First-principles data

* CuAgLa2 in P4/mmm, (110) facet, 13.1 Å thick film: HSE06 calculated band gap 0.00 eV